At the r2SCAN level, tetragonal intermetallic Fe6GaAl (space group #123) shows a largest atomic moment of 2.59 μB, a magnetisation of 1.75 T, a size of the spin polarisation at Fermi level of 46 % and a lead of parallel spins over the best other order of 147 meV per magnetic atom.

At the r2SCAN level, rhombohedral strontium manganese oxide (SrMn3O6) (space group #146) (remark: the magnetic order is undecided) shows a largest atomic moment of 3.88 μB, a magnetisation of 0.09 T and a lead of parallel spins over the best other order of -66 meV per magnetic atom.